WIrRhAl (space group I4/mmm) by DFT (r2SCAN) → isotropic aggregate VS 3.357 km s⁻¹, θD from the mean sound velocity 460.3 K
FeNiZn2 (space group P4/mmm), (110) facet, 3.7 Å thick film by PBEsol+DMFT → calculated bandgap 0.00 eV
IrCuO4 (space group I41md), (110) surface, 4.4 Å film by DFT (PBEsol) → D(E) averaged from about 0.2 eV below to about 0.2 eV above EF 1.123 states/eV per atom
Hf3ZrFe4 (space group P4/mmm), (110) facet, 11.0 Å thick film by MACE-MPA-0 (machine-learned potential) → surface energy 1.89 J/m²
NiAuAgIn2 (space group P3m1), neutral Ag interstitial, 30-atom cell by r2SCAN+SOC → D(E) averaged from about 0.4 eV below to about 0.4 eV above EF 0.474 states/eV per atom
TiPd2Zn (space group I4/mmm), V substituting for Ti, 1 in 8 by hybrid DFT (HSE06) → net spin magnetization integrated over the cell 2.038 μ_B, largest local magnetic moment (spin contribution) 2.340 μ_B
TaWSSe3 (space group P-3m1), neutral interstitial Cu, 36-atom supercell by r2SCAN+rVV10 → D(E) averaged from about 0.4 eV below to about 0.4 eV above EF 0.365 states/eV per atom
Hf2NbAl (space group Cmcm) by DFT (PBEsol) → D(E) averaged from about 0.2 eV below to about 0.2 eV above EF 0.795 states/eV per atom, G_VRH 51.20 GPa, Young's modulus (Voigt–Reuss–Hill average) 135.7 GPa, Poisson's ratio νH in the Hill approximation 0.325, polycrystalline longitudinal sound velocity 4.332 km s⁻¹, isotropic aggregate VS 2.205 km s⁻¹
SrAg2Zn (space group R-3m), (11-20) facet, 4.5 Å thick film by BEEF-vdW → D(E) averaged from about 0.2 eV below to about 0.2 eV above EF 0.313 states/eV per atom
Sr2RuH6 (space group Fm-3m), (110) facet, 10.6 Å thick film by rVV10 → calculated Eg^dir 1.649 eV
CoPTe (space group P21/c), (010) surface, 11.5 Å film by hybrid DFT (HSE06) → calculated Eg^dir 0.453 eV
Cd5ZnS4Te2 (space group P3m1), Te-site P (site 2 of 2), 1 out of 8 by DFT (PBEsol) (remark: doubtful: the moment doesn't fit the electron count, so bands are partly filled on this k-mesh) → calculated gap between the highest occupied and lowest unoccupied levels 0.000 eV